First-principles data

transition-state theory on rev-vdW-DF2//r²SCAN+rVV10 predicts that the reaction O-[C3H9Si]* + Mo(NtBu)2(NMe2)2 → O-Mo(NtBu)2(NMe2)* + [C3H9Si]NMe2 (Mo(NtBu)2(NMe2)2 = bis(tert-butylimido)bis(dimethylamido)molybdenum) at a full inhibitor layer of (dimethylamino)trimethylsilane (bound by SiMe3(NMe2) + H* → SiC3H9* + C2H7N; 2.7 per nm²) on amorphous Al2O3 with 7.2×10¹⁴ OH/cm² (1.11 nm² surface unit cell, gas-phase pressure of 10 Pa) (remark: not checked against measurements; one patch of a glass that a learned potential made; the slab has a lower form; with estimated vibrations) has a log10(k_rev/s⁻¹) at 250 °C of 4.8 and a log10 of the reaction probability at 250 °C of -25.6.